Simulation summary

Formula & Space group & Theory & Enthalpy of formation [eV atom⁻¹] \\
\hline
Cs$_{6}$BrF$_{5}$ & C2/m & r2SCAN+rVV10 & -2.7 \\
Ba2IrSi & P-3m1 & DFT (r2SCAN) & -0.6 \\